Simulation summary

Ca6HfO8 (space group Fm-3m), holes by HSE06 + SOC → Seebeck coefficient (1e+18 cm⁻³ doping, 900 K) 863 uV/K, Seebeck coefficient (1e+19 cm⁻³ doping, 900 K) 665 uV/K, Seebeck coefficient (1e+20 cm⁻³ doping, 900 K) 467 uV/K, Seebeck coefficient (1e+21 cm⁻³ doping, 900 K) 270 uV/K
Ba$_{5}$S$_{4}$Se (space group Immm), electron transport by r²SCAN + SOC → Seebeck coefficient (1e+18 cm⁻³ doping, 900 K) -646 uV/K, Seebeck coefficient (1e+19 cm⁻³ doping, 900 K) -448 uV/K, Seebeck coefficient (1e+20 cm⁻³ doping, 900 K) -254 uV/K, Seebeck coefficient (1e+21 cm⁻³ doping, 900 K) -93 uV/K
As$_{4}$HfNi$_{3}$PdTiZr (space group Pm), electron transport by r²SCAN + SOC (remark: The undoped crystal's own electrons and holes change the coefficient by 10 μV/K or more up to 10²¹ per cm³ at 300 K, up to 10²¹ at 600 K and up to 10²¹ at 900 K, and the second set's often at heavier doping and lower temperature too. Those values hang on the overlap, and on giving electrons and holes the same relaxation time. r2SCAN can close a real gap. HSE06 gives these bands no gap) → Seebeck coefficient (1e+18 cm⁻³ doping, 900 K) -13 uV/K, Seebeck coefficient (1e+19 cm⁻³ doping, 900 K) -14 uV/K, Seebeck coefficient (1e+20 cm⁻³ doping, 900 K) -18 uV/K, Seebeck coefficient (1e+21 cm⁻³ doping, 900 K) -54 uV/K
GeIr$_{2}$Se$_{5}$ (space group P2/m), electron transport by HSE06 + SOC → Seebeck coefficient (1e+18 cm⁻³ doping, 900 K) -649 uV/K, Seebeck coefficient (1e+19 cm⁻³ doping, 900 K) -460 uV/K, Seebeck coefficient (1e+20 cm⁻³ doping, 900 K) -265 uV/K, Seebeck coefficient (1e+21 cm⁻³ doping, 900 K) -97 uV/K
BaK$_{2}$Mo$_{2}$O$_{8}$ (space group R-3m), electron transport by r²SCAN + SOC → Seebeck coefficient (1e+18 cm⁻³ doping, 900 K) -838 uV/K, Seebeck coefficient (1e+19 cm⁻³ doping, 900 K) -640 uV/K, Seebeck coefficient (1e+20 cm⁻³ doping, 900 K) -441 uV/K, Seebeck coefficient (1e+21 cm⁻³ doping, 900 K) -245 uV/K
AuLaO (space group P4/nmm), free holes by HSE06 + SOC → Seebeck coefficient (1e+18 cm⁻³ doping, 900 K) -140 uV/K, Seebeck coefficient (1e+19 cm⁻³ doping, 900 K) -79 uV/K, Seebeck coefficient (1e+20 cm⁻³ doping, 900 K) 225 uV/K, Seebeck coefficient (1e+21 cm⁻³ doping, 900 K) 155 uV/K
gamma-PdCl2 (space group P21/c), electrons by r²SCAN + SOC (remark: The undoped crystal's own electrons and holes change the coefficient by 10 μV/K or more up to 10¹⁹ per cm³ at 900 K, and the second set's often at heavier doping and lower temperature too. Those values hang on the gap, and on giving electrons and holes the same relaxation time. r2SCAN usually makes a gap too narrow. HSE06 gives these bands a gap of 2.08 eV) → Seebeck coefficient (1e+18 cm⁻³ doping, 900 K) -352 uV/K, Seebeck coefficient (1e+19 cm⁻³ doping, 900 K) -451 uV/K, Seebeck coefficient (1e+20 cm⁻³ doping, 900 K) -283 uV/K, Seebeck coefficient (1e+21 cm⁻³ doping, 900 K) -119 uV/K
ilmenite sodium bismuthate (space group R-3), electron transport by HSE06 + SOC → Seebeck coefficient (1e+18 cm⁻³ doping, 900 K) -521 uV/K, Seebeck coefficient (1e+19 cm⁻³ doping, 900 K) -325 uV/K, Seebeck coefficient (1e+20 cm⁻³ doping, 900 K) -147 uV/K